DFT results

r²SCAN+rVV10 gives In7As5S3 (P3m1) a mass density of 5.24 g/cm3, a decomposition energy (negative if stable) of 82 meV/atom, an atomization energy per atom of 3.29 eV atom⁻¹ and a density of states at the Fermi level of 0.12 per eV per atom. r2SCAN gives CaN4 (Pnma) a mass density of 2.52 g/cm3, a decomposition energy (negative if stable) of 92 meV/atom and an atomization energy per atom of 4.55 eV atom⁻¹. r2SCAN gives H<sub>3</sub>Nb<sub>2</sub> (Fdd2) a mass density of 7.14 g/cm3, a decomposition energy (negative if stable) of 92 meV/atom, an atomization energy per atom of 4.15 eV atom⁻¹ and a density of states at the Fermi level of 0.37 per eV per atom. r2SCAN predicts that B<sub>2</sub>BeO<sub>4</sub> (P2<sub>1</sub>/m) has a mass density of 3.15 g/cm3 and an atomization energy per atom of 6.61 eV atom⁻¹. r2SCAN gives Bi<sub>3</sub>PbTl<sub>4</sub> (P3m1) a mass density of 10.45 g/cm3, a decomposition energy (negative if stable) of 13 meV/atom, an atomization energy per atom of 2.26 eV atom⁻¹ and a density of states at the Fermi level of 0.41 per eV per atom. r2SCAN gives TaRe2B (Pnma) a mass density of 17.92 g/cm3, a decomposition energy (negative if stable) of 20 meV/atom, an atomization energy per atom of 7.78 eV atom⁻¹ and a density of states at the Fermi level of 0.26 per eV per atom. r2SCAN predicts that N<sub>4</sub>Sc<sub>4</sub>Ti (I4/m) has a mass density of 4.26 g/cm3, a decomposition energy (negative if stable) of 69 meV/atom, an atomization energy per atom of 6.32 eV atom⁻¹ and a density of states at the Fermi level of 0.34 per eV per atom. r2SCAN gives Sc7B8O3 (R-3m) a mass density of 4.01 g/cm3, a decomposition energy (negative if stable) of 10 meV/atom, an atomization energy per atom of 6.49 eV atom⁻¹ and a density of states at the Fermi level of 0.27 per eV per atom. r²SCAN+rVV10 gives Pt4Hf3S14 (P-3) a mass density of 6.38 g/cm3 and an atomization energy per atom of 5.16 eV atom⁻¹. r2SCAN predicts that Be<sub>2</sub>C<sub>3</sub>Si<sub>2</sub> (P4<sub>2</sub>/nmc) has a mass density of 2.97 g/cm3, a decomposition energy (negative if stable) of 133 meV/atom and an atomization energy per atom of 5.84 eV atom⁻¹. r2SCAN gives CoMn<sub>3</sub>Pd<sub>2</sub> (P-3m1) a mass density of 8.61 g/cm3, a decomposition energy (negative if stable) of 95 meV/atom, an atomization energy per atom of 4.10 eV atom⁻¹ and a density of states at the Fermi level of 0.20 per eV per atom. r²SCAN+rVV10 predicts that Rb2In2TeS3 (C2/c) has a mass density of 4.02 g/cm3, a decomposition energy (negative if stable) of 16 meV/atom and an atomization energy per atom of 3.43 eV atom⁻¹. r2SCAN predicts that Cu<sub>7</sub>Ni (Fm-3m) has a mass density of 9.24 g/cm3, a decomposition energy (negative if stable) of 5 meV/atom and a density of states at the Fermi level of 0.30 per eV per atom. r²SCAN+rVV10 gives Cs<sub>4</sub>P<sub>3</sub>RbSn (P2<sub>1</sub>/c) a mass density of 4.21 g/cm3 and an atomization energy per atom of 2.51 eV atom⁻¹. r2SCAN predicts that C<sub>2</sub>MoTc<sub>2</sub> (P6<sub>3</sub>/mmc) has a mass density of 9.61 g/cm3, a decomposition energy (negative if stable) of 25 meV/atom, an atomization energy per atom of 6.77 eV atom⁻¹ and a density of states at the Fermi level of 0.34 per eV per atom. r2SCAN predicts that AsGa<sub>2</sub>In<sub>2</sub>P<sub>3</sub> (C2) has a mass density of 4.75 g/cm3, a decomposition energy (negative if stable) of 25 meV/atom and an atomization energy per atom of 3.37 eV atom⁻¹. r2SCAN gives Li<sub>2</sub>N<sub>5</sub>Zr<sub>4</sub> (P-3m1) a mass density of 6.07 g/cm3, a decomposition energy (negative if stable) of 14 meV/atom, an atomization energy per atom of 6.18 eV atom⁻¹ and a density of states at the Fermi level of 0.25 per eV per atom. r2SCAN predicts that Ti7O9N2 (C2/m) has a mass density of 4.32 g/cm3, a decomposition energy (negative if stable) of 94 meV/atom, an atomization energy per atom of 6.66 eV atom⁻¹ and a density of states at the Fermi level of 0.24 per eV per atom. r2SCAN gives HgRa<sub>2</sub>SiSr<sub>2</sub> (P2<sub>1</sub>/m) a mass density of 5.85 g/cm3, a decomposition energy (negative if stable) of 67 meV/atom, an atomization energy per atom of 2.28 eV atom⁻¹ and a density of states at the Fermi level of 0.61 per eV per atom. r2SCAN predicts that Ba<sub>5</sub>O<sub>6</sub>Y (C2/m) has a mass density of 6.16 g/cm3, a decomposition energy (negative if stable) of 33 meV/atom, an atomization energy per atom of 5.47 eV atom⁻¹ and a density of states at the Fermi level of 0.16 per eV per atom. r2SCAN predicts that BaCsO<sub>20</sub>Rb<sub>5</sub>Si<sub>8</sub> (Pm) has a mass density of 3.52 g/cm3, a decomposition energy (negative if stable) of 27 meV/atom and an atomization energy per atom of 5.68 eV atom⁻¹. r2SCAN predicts that palladium(II) bromide (P2<sub>1</sub>/c) has a mass density of 5.27 g/cm3, a decomposition energy (negative if stable) of -71 meV/atom and an atomization energy per atom of 2.68 eV atom⁻¹. When PdBr2 (P21/c) is measured, the density is 5.173 g/cm³ (monoclinic, 289 K) and the cohesive energy is 2.47 eV per atom (heats of formation). r2SCAN predicts that B<sub>3</sub>BeC<sub>2</sub>Tm<sub>2</sub> (Amm2) has a mass density of 7.84 g/cm3, a decomposition energy (negative if stable) of 101 meV/atom and a density of states at the Fermi level of 0.19 per eV per atom. r2SCAN gives Ge<sub>3</sub>LaNi (I4mm) a mass density of 7.34 g/cm3, an atomization energy per atom of 4.68 eV atom⁻¹ and a density of states at the Fermi level of 0.223 per eV per atom. r2SCAN gives Ag<sub>3</sub>Au<sub>3</sub>In (Imm2) a mass density of 13.53 g/cm3 and a density of states at the Fermi level of 0.275 per eV per atom. r2SCAN gives Co<sub>4</sub>HfSc (F-43m) (spin polarization neglected) a mass density of 9.77 g/cm3, an atomization energy per atom of 5.04 eV atom⁻¹ and a density of states at the Fermi level of 0.968 per eV per atom. r2SCAN predicts that AsMgPSn (Pna2<sub>1</sub>) has a mass density of 3.93 g/cm3, a decomposition energy (negative if stable) of 7 meV/atom and an atomization energy per atom of 3.21 eV atom⁻¹. r2SCAN gives Ag2SiO3 (P212121) a mass density of 6.04 g/cm3, a decomposition energy (negative if stable) of 32 meV/atom and an atomization energy per atom of 4.71 eV atom⁻¹. Experiment gives Ag2SiO3 (orthorhombic, P212121) a density of 6070 kg/m³. r²SCAN+D4 gives GaSeSi (P-3m1) a mass density of 4.22 g/cm3 and a decomposition energy (negative if stable) of 3 meV/atom. r2SCAN predicts that TiO2 (Pbcn) has a mass density of 4.29 g/cm3, a decomposition energy (negative if stable) of 16 meV/atom and an atomization energy per atom of 6.77 eV atom⁻¹. When TiO2 (phase not stated) is measured, the cohesive energy is 1913 kJ/mol (atomisation enthalpy at 298 K). When TiO2 (rutile, P42/mnm) is measured, the density is 4.23 g/cm³. PBEsol gives CsLaNi<sub>8</sub>P<sub>8</sub>Sr<sub>2</sub> (P4/nmm) a mass density of 5.70 g/cm3, a decomposition energy (negative if stable) of 30 meV/atom and a density of states at the Fermi level of 0.60 per eV per atom. r2SCAN gives GePaSn<sub>2</sub> (P4/mmm) a mass density of 9.76 g/cm3, a decomposition energy (negative if stable) of 25 meV/atom, an atomization energy per atom of 4.49 eV atom⁻¹ and a density of states at the Fermi level of 0.78 per eV per atom.